Computed values

r²SCAN predicts that a Zn atom (bonded to 4 O; 3.40 Å from the defect) at an O vacancy holding one H (charge +1; as H on metal; the missing O was bonded to 1 Ga and 2 Zn; nearest metals Ga at 1.8 Å, Zn at 2.1 Å, Zn at 2.8 Å, Zn at 3.2 Å and Zn at 3.3 Å) in amorphous In-Ga-Zn-O (In:Ga:Zn = 1:1:4) (remark: such values missed their lab check; a learned potential made the glass; the sign means little, as η is near 1) has a zinc-67 quadrupolar coupling C_Q of -17.1 MHz and an asymmetry η$_Q$ of the quadrupole coupling tensor of 0.90. r²SCAN gives a lanthanum–hydrogen defect pair (La$_{Al}$–H$_{i}$) in sapphire (Al$_2$O$_3$) (in its lowest form at each charge) (remark: not checked against measurements) a P$_{min}$ (q = -1, E$_F$ at VBM), lowest principal value of the elastic dipole tensor P$_{ij}$ (P > 0 for expansion) of 13.8 eV, an intermediate principal value of the elastic dipole tensor (positive = expansive) for charge state -1, Fermi level at the VBM of 44.7 eV and a largest principal elastic dipole component, q = -1, Fermi level referenced to and set at the VBM (positive sign for lattice dilation) of 58.3 eV. rev-vdW-DF2 predicts that the reaction Co(CO)3(NO)* → Co(CO)3* + NO* on Co/Si-terminated CoSi(100) precovered with 2.6 N(CH3)2 per nm² (1.17 nm² cell) (remark: this method missed its lab check on clean surfaces' barriers; a pose with a barely broken bond is lower; an adsorbed state may be short-lived; it may split as it lands; the layer rearranges into a higher form than its reference, and a lower one may exist; no saddle, as the path falls straight to the products; the top lies below the separated reactants or products) has an activation energy along the proposed path, from the adsorbed reactant of -0.07 eV. DD-PBE0 on HSE06 geometries gives a palladium-on-silicon substitution (Pd$_{Si}$) in beta-Si$_3$N$_4$ (charge 0, spin 1, about C1 symmetry, nucleus: Si with 4 N at 1.71 to 1.75 Å, 2.89 Å from the atom with the most spin) (remark: the ground state is unsure; the isotropic part lacks core polarization) an isotropic HFCC of ²⁹Si of 6.52 MHz and a ²⁹Si anisotropic HFCC A$_{aniso}$ (A∥ = A$_{iso}$ + 2A_aniso) of -0.45 MHz. HSE06 predicts that a hafnium–scandium defect pair (Hf$_{Al}$–Sc$_{Al}$) in AlN (charge -1, spin 1, about Cs symmetry, nucleus: Al with 4 N at 1.80 to 1.91 Å, 3.2 Å from the atom with the most spin, mean of 2 alike) (remark: the isotropic part lacks core polarization) has an isotropic hyperfine parameter a for ²⁷Al of 13.3 MHz and a b(²⁷Al) = (A$_∥$ − A$_{iso}$)/2 of 0.76 MHz. r²SCAN gives Pt on Si's site near the interface of pseudomorphic Si0.75Ge0.25 on Si(001) (1.9 Å into the Si from interface 1, at a site bonded to 4 Si) (remark: one site in one model; one charge is only metastable) a +2/+1 trap level above the Si$_{0.75}$Ge$_{0.25}$ valence band edge of -0.22 eV, a +1/0 trap level above the Si$_{0.75}$Ge$_{0.25}$ valence band edge of -0.04 eV and a -1/-2 trap level above the Si$_{0.75}$Ge$_{0.25}$ valence band edge of 0.73 eV. LDA on r2SCAN+rVV10 geometries predicts that a ferroelectric o-phase (Pca21) Hf$_{0.5}$Zr$_{0.5}$O$_2$ (001) layer between two grounded Ti-terminated TiN (111) contacts (8 cation planes thick, ordered alloy, rock-salt TiN strained to fit the film, abrupt single-domain model, polarization counted from cubic fluorite, with Y in place of all the outermost cations and 1/2 O removed for each outermost cation at its top interface, polarized toward the top interface) (remark: not checked against measurements) has an internal electric field along the film normal (positive along the polarization) of -1.4 MV/cm. PBEsol gives the band of the O-H stretch of hydrogen-bonded OH bonded to Si (one mode per cell) at the reacting site after the step O-SiMe3* + InMe3 → O-InMe2* + SiMe4 (earlier: SiMe3(NMe2) binds at O-H and loses NMe2 as HNMe2) on SiO$_2$(101) (α-cristobalite, 4.9 single silanols/nm²) (1.6 nm² cell) (remark: another conformer than in r2SCAN+rVV10; the product may have lower forms) a mean internuclear distance r of the bonds taking part in the stretch of 1.003 Å. PBEsol on r2SCAN geometries gives diffusion of titanium-site cadmium via titanium vacancies in Ti$_2$CN (space group I4$_1$/amd) (an ordered alloy) (remark: the same calculation in r2SCAN missed its lab check; diffusion in real samples may be far faster) an activation energy for diffusion including the vacancy formation energy relative to bulk titanium of 10.30 eV. r2SCAN+rVV10 gives the reaction Si-Si + HCl → Si-Cl + H-Si of one molecule with one Si-Si bond in silicon-rich hydrogenated amorphous silicon nitride (SiN:H) with 13% H (modelled as Si52N56H16) (at one 2.44 Å bond picked as typical, with the attacked Si bonded to 3 N and 1 Si, and the leaving Si to 3 N and 1 Si at angles of 90°, 114° and 119° to the bond) (remark: this method missed its lab check on reaction energies; the glass is a bond-switching model) an overall reaction energy from the free gas molecule and guest-free glass to the product (negative if downhill) of 1.56 eV. DD-PBE0 on HSE06 geometries predicts that Cr on Ga's site in zinc-blende GaP (space group F-43m) (charge 0, spin 3/2, about C3v symmetry, nucleus: Ga with 4 P at 2.35 to 2.36 Å, 3.96 Å from the atom with the most spin, mean of 3 alike) has a spin-up minus spin-down electron count in the atom's Voronoi cell of 0.022 electrons. r2SCAN-D4//ωB97X-D3(BJ) gives the product complex of the gas-phase protolysis Ru(C2H5)Cp(CO)2 + CH3CH2OH → Ru(CH3CH2O)(C2H5)(CO)2 + CpH (singlet) (remark: not checked against measurements) an enthalpy minus the summed enthalpies of the isolated reactants, all at 298 K of 81.3 kJ mol⁻¹. DD-PBE0 gives interstitial H in a non-crystalline In-Sn-Zn mixed oxide (In:Sn:Zn = 1:1:1 by moles of metal) (150-atom sample no. 3) (remark: a learned potential made the glass; not checked against measurements) a position of the (+1/-1) defect level below the bottom of the conduction band (energetically most favourable site for each charge, hydride centres only at -1) of -0.80 eV and a depth of the thermodynamic transition level ε(+1/-1) below the CBM, using the most stable site for each charge of -0.08 eV. PBEsol predicts that Rh_5/NH-TiN(111) (full NH layer on the next N sites) (lowest form found, unreacted with the surface) (remark: the same calculation in r2SCAN+rVV10 missed its lab check; a much lower form counts as reacted only by a slightly stretched bond; rests on an intact structure that is metastable against reacting with the surface; an idealized termination) has an E_(N−1) + E$_1$ − E$_N$ (adsorbed clusters and isolated adatom) of 1.09 eV. rev-vdW-DF2 gives the reaction Al(CH3CH(CH2)CH3)3* → Al(CH3CH(CH2)CH3)2* + CH3CH(CH2)CH3* on Al/Sc-terminated Al3Sc(111) precovered with 2.5 (Cp) per nm² (2.03 nm² cell) (remark: this method missed its lab check on clean surfaces' barriers; the surface itself rearranges; it binds differently on the clean surface) a TS energy shift, covered minus clean surface, gas-referenced of 1.10 eV. DD-PBE0 on HSE06 geometries predicts that Sn on Ga's site next to a vacancy of Ga in β-Ga2O3 (space group C2/m) (charge -1, spin 1/2, on the Ga site with 4 O at a mean 1.84 Å and the Ga site with 4 O at a mean 1.84 Å, about Cs symmetry, nucleus: Ga with 6 O at 1.93 to 2.11 Å, 1.99 Å from the atom with the most spin, mean of 2 alike) (remark: this charge is never the stable one; the isotropic part lacks core polarization) has a gallium-69 contact hyperfine constant of -83.1 MHz and a Ga-69 dipolar hyperfine constant A$_{dip}$ (A∥ = A$_{iso}$ + 2A_dip) of -0.77 MHz. r²SCAN predicts that Ca on Hf's site next to S on O's site in monoclinic HfO2 (space group P21/c) (charge -2, on the O site with 3 Hf at 2.04 to 2.14 Å) (remark: such values missed their lab check) has an initial-state O 1s core-level binding energy shift relative to the pristine crystal for an atom 3.4 Å from the defect center (higher value of 2 inequivalent site types at that distance) of -0.49 eV, an initial-state O 1s core-level binding-energy shift relative to the perfect crystal (single atom 3.5 Å from the defect center, lower value of the 2 inequivalent sites at that distance) of -0.80 eV, an initial-state O 1s core-level binding energy shift relative to the pristine crystal for an atom 3.5 Å from the defect center (higher value of 2 inequivalent site types at that distance) of -0.48 eV, an initial-state O 1s core-level binding-energy shift relative to the perfect crystal (single atom 3.9 Å from the defect center, lower value of the 2 inequivalent sites at that distance) of -0.56 eV and an initial-state O 1s core-level binding energy shift relative to the pristine crystal for an atom 3.9 Å from the defect center (higher value of 2 inequivalent site types at that distance) of -0.36 eV. rev-vdW-DF2 gives the band of the W-F stretch of F bonded to W (the higher in wavenumber of 2 such; one mode per cell) at the reacting site after the step O-H* + O-WF5* → (O)2WF4* + HF (earlier: WF6 binds at O-H and loses F as HF) on amorphous InGaZnO$_4$ surface with 6.9 OH groups per nm² (1.2 nm² cell) (remark: such values missed their lab check in r2SCAN+rVV10; one small patch, and a learned potential made the glass; the product may have lower forms) a harmonic frequency of 665 cm⁻¹. RPBE//rev-vdW-DF2 predicts that the Cl-elimination step cyclo[CH(SiCl$_3$)CHCHCHCH]* → cyclo[CH(SiCl$_2$)CHCHCHCH]* + Cl* on a Ti$_5$Si$_3$(0001) slab with Si/Ti termination (remark: the program warned about an electronic state) has an E$_a$ from the adsorbed reactant of 0.68 eV and an E$_a$,app (from the gas-phase reactant) of 0.14 eV. LAK on r2SCAN geometries gives InSb (F-43m) with Se on 1.56% of the Sb sites (2.3×10²⁰ cm⁻³) (periodic array of neutral dopants, at the undoped r2SCAN+rVV10 lattice, no spin-orbit coupling) (remark: not checked against measurements) an E$_F$ − E$_C$ (rigid-band approximation, undoped host at the same electron concentration) of 0.763 eV and a D(E$_F$) for rigid bands of the pure host at matched electron density of 1.9e+21 per eV per cm³. HSE06 gives nitrogen on the oxygen site near the interface of a-Al$_2$O$_3$ on a-InGaZnO$_4$ (2.6 Å into the amorphous Al2O3 from interface 2, at a site bonded to 2 Al) (remark: one site in one model) a total spin moment in charge state -1 of 0.00 μB, a nearest-neighbor distance of the N atom, to Al, charge state -1 of 1.784 Å and a Q(N) from IAO analysis, charge state -1 of -1.16 e. ωB97M-V//ωB97X-D3(BJ) gives the gas-phase silylation Cu(iPr-amd) + Si2Cl6 → Cu(SiCl3) + SiCl3N(C(CH3)(NCH(CH3)2))(CH(CH3)2) (iPr-amd: N,N'-diisopropylacetamidinate) (remark: not checked against measurements; the saddle lies below the separated products) an activation enthalpy ΔH‡ at 298 K for the singlet pathway from isolated reactants of -134.4 kJ mol⁻¹. rev-vdW-DF2 gives the reaction Me-amd* → CH3NC(CH3)NCH2* + H* on Co/Si-terminated CoSi2(110) (Me-amd: N,N'-dimethylacetamidinate) a transition-state C–H bond length for the bond being broken of 1.56 Å, an absolute value of the transition-state imaginary frequency, frozen slab of 751 cm⁻¹, a Bader charge on the adsorbate in the transition state (net) of -1.19 e and a ΔE$_{ZPE}$‡ for the forward reaction of -0.16 eV. ωB97X-D3(BJ) gives the gas-phase ligand-exchange TS for Rh(CH$_2$CHCH$_2$)(CO)$_2$ + GeH$_4$ → RhH(CO)$_2$ + GeH$_3$CH$_2$CHCH$_2$ (singlet path, step 1 of 2) a magnitude of the imaginary wavenumber of 89 cm⁻¹, a r(Rh–Ge) for the extra bond linking the two reactants of 2.59 Å, a Mayer bond order of the additional Rh–Ge bond between the two reactants of 0.48 and a Hirshfeld charge of the first reactant fragment of 0.07 e.